Relaxed structures from a DFT study of the gas-phase addition MoO2Cl2 + H2S → MoO(OH)(SH)Cl2

They can include metastable forms and fragments. Learned potentials proposed many of the starting structures.

A free molecule (2 Cl, 2 H, 1 Mo, 2 O and 1 S atoms, singlet), relaxed in ωB97X-D3(BJ):
8
pbc="F F F"
Mo 0.557 0.179 0.129
Cl 0.766 1.948 1.531
Cl 0.357 1.607 -1.647
O -0.025 -0.983 1.45
H -0.939 -1.124 1.731
O 1.993 -0.507 -0.258
S -1.277 -0.914 -0.905
H -1.432 -0.207 -2.031
